DFT results

Compound	Case	Functional	Remark	E$_{elec}$(products) − E$_{elec}$(reactants) [eV]	Free energy of reaction, ΔG$_{r}$, at 200 °C and a partial pressure of 1 bar for each gas [eV]	Free energy of reaction, ΔG$_{r}$, at 300 °C and a partial pressure of 1 bar for each gas [eV]	Free energy of reaction, ΔG$_{r}$, at 400 °C and a partial pressure of 1 bar for each gas [eV]
reaction Ru(acac)3(g) + 3/2 CH3CH2OH(g) → Ru(s) + 3/2 CH3CHO(g) + 6 C2H4(g) + 3 CO2(g)	acac: acetylacetonate	optB88-vdW//rev-vdW-DF2	this method missed its lab check, putting depositions too far uphill	4.35	-2.28	-3.52	-4.75